Calculated properties

We ran r²SCAN+D4 on HfCu in P4/nmm, no. 129 and found that its D_calc is 12.13 g/cc, its energy above the convex hull of competing phases is 25 meV/atom and its electronic density of states at the Fermi level N(EF) is 0.54 per eV per atom.
We ran r²SCAN on stannite copper zinc silicon selenide and found that its D_calc is 5.27 g/cc, its energy above the convex hull of competing phases is 6 meV/atom and its cohesive energy of the solid is 3.49 eV atom⁻¹. In the lab, Cu2ZnSiSe4 (orthorhombic, Pmn21) shows a density of 5.22 g/cm³ (experimental density).
We ran r²SCAN on Mg2Mo3O8 in P63mc and found that its D_calc is 5.42 g/cc, its energy above the convex hull of competing phases is -57 meV/atom and its cohesive energy of the solid is 5.74 eV atom⁻¹.
We ran r²SCAN+rVV10 on SbAsTe2S in P3m1, no. 156 and found that its D_calc is 5.76 g/cc, its energy above the convex hull of competing phases is 31 meV/atom and its cohesive energy of the solid is 2.89 eV atom⁻¹.
When Cs3MoO4 in Pnma, no. 62 is calculated with r²SCAN+U, the D_calc is 4.70 g/cc and the energy above the convex hull of competing phases is 37 meV/atom.
When Ta3C2N in R-3m is calculated with r²SCAN, the D_calc is 14.72 g/cc, the energy above the convex hull of competing phases is 42 meV/atom, the cohesive energy of the solid is 8.18 eV atom⁻¹ and the electronic density of states at the Fermi level N(EF) is 0.27 per eV per atom.
When MgInAlSnSb4 in I-4, no. 82 is calculated with r²SCAN, the D_calc is 4.80 g/cc, the energy above the convex hull of competing phases is 6 meV/atom and the cohesive energy of the solid is 2.88 eV atom⁻¹.
We ran r²SCAN+rVV10 on NaMgPdAgBiSb in R3m and found that its D_calc is 7.12 g/cc, its cohesive energy of the solid is 2.98 eV atom⁻¹ and its electronic density of states at the Fermi level N(EF) is 0.46 per eV per atom.